Calculated properties

revTPSS predicts that Zr2Nb2Ru (#160) (remark: doubtful: it includes the strain energy of another functional's geometry) has a ΔH_mix relative to Zr4Ru (R-3m) and Nb4Ru (R-3m) of 66.29 meV/atom.